Simulation summary

scalar-relativistic CCSD(T) predicts that an isolated pair of neutral Ti and Cs atoms (lowest electronic state found, head-on collision, by centre-of-mass energy) (remark: not checked against measurements; less sure, as one determinant describes the pair poorly) has a classical turning point at 1 eV of 2.442 Å.
scalar-relativistic r2SCAN gives the Hf + Hg system (two neutral atoms in free space) (lowest electronic state found, head-on collision, by centre-of-mass energy) (remark: not checked against measurements; lacks spin-orbit coupling, which matters here) a classical turning point at 1 eV of 2.295 Å, a classical turning point at 3 eV of 2.102 Å, a classical turning point at 10 eV of 1.825 Å, a classical turning point at 30 eV of 1.549 Å, a classical turning point at 100 eV of 1.255 Å and a classical turning point at 300 eV of 1.010 Å.